LaPt5Al2 (I4/mmm)
functional: HSE06 hybrid DFT
remark: without LO-TO splitting
highest optical phonon frequency at Γ: 342 cm^-1